According to the study of a defect (r2SCAN, against HSE06's band edges), an As-on-S substitution in GaZn3AgS5 (P1) has a defect's formation energy in mid-gap, under the growth that favours it of 0.95 eV.